DFT results

At the RPBE level, the coincidence interface of B20 CoSi(001) with O-terminated α-quartz SiO2(0001) (matched at 8:7 surface cells, rotated by 0°, SiO2 strained by 2.9% and 1.8%) (remark: not checked against measurements; an idealized interface; a lower structure may exist; the partner has distorted; the bare oxygen-rich face may have a lower form; the interface was relaxed in a higher electronic state; its electronic or magnetic state is unsure) shows a work of separation for cleavage within the CoSi, with its interfacial layer left attached of 2.97 J m-2.